Calculated properties

PBE gives tetragonal GePt$_2$SiTi$_2$ (space group P$\bar{4}$m2, tetragonal) (superlattice with a 2 + 2 repeat) (remark: doubtful) a mean electron mass of 0.54 electron masses.
revPBE predicts that trigonal tungsten sulfoselenide (WSeS) (space group P$\bar{3}$m1, trigonal) (superlattice with a 2 + 2 repeat) has a mean electron mass of 0.51 electron masses.
PBE gives rhombohedral Br$_3$Cl$_3$K$_2$Se (space group R$\bar{3}$m, rhombohedral) (superlattice with a 2 + 2 repeat) (remark: doubtful) a mean electron mass of 0.52 electron masses.
LDA gives tetragonal BrClN$_2$Th$_2$ (space group P4mm, tetragonal) (superlattice with a 1 + 1 repeat) a mean electron mass of 0.71 electron masses.